## tetragonal AgAlS₂ (110)/tetragonal AgGaS₂ (110) heterostructure, coincidence cell 2
r²SCAN+rVV10 with dielectric-dependent hybrid r²SCAN band edges results
remark: not checked against measurements
valence band discontinuity ΔEv (positive if higher in AgAlS₂): -0.41 eV
conduction band discontinuity ΔEc (positive if higher in AgAlS₂): 0.74 eV